Within HSE, N-on-O substitutional defect near the amorphous Al2O3/amorphous InGaZn4O7 heterointerface (6.4 Å into the amorphous InGaZn4O7 from interface 1, at a site bonded to 1 Ga + 1 In + 2 Zn) (remark: one site in one model; a metastable level; the glass itself may hold the carrier; this method missed its lab check) is found to have an optical (vertical) transition level ε_opt(0→-1) with respect to the valence band maximum of amorphous InGaZn4O7 of 2.31 eV, an E_relax after vertical transition (0 → -1) of 1.39 eV, an optical (vertical) transition level ε_opt(-1→0) with respect to the valence band maximum of amorphous InGaZn4O7 of -0.05 eV, an E_relax after vertical transition (-1 → 0) of 0.97 eV and a 1D configuration coordinate offset ΔQ, charge states 0/-1 of 5.4 amu^½ Å.
Within HSE, N-on-O substitutional defect near the amorphous HfO2/amorphous InGaZn4O7 heterointerface (2.9 Å into the amorphous InGaZn4O7 from interface 2, at a site bonded to 1 Ga + 3 Zn) (remark: one site in one model; a metastable level; the glass itself may hold the carrier; includes a wider rearrangement of the stack; not converged with the cell's size; its depth differs with its charge; this method missed its lab check; includes rebonding) is found to have an optical (vertical) transition level ε_opt(+1→+2) with respect to the valence band maximum of amorphous InGaZn4O7 of 0.55 eV, an E_relax after vertical transition (+1 → +2) of 1.52 eV and a 1D configuration coordinate offset ΔQ, charge states +2/+1 of 8.6 amu^½ Å.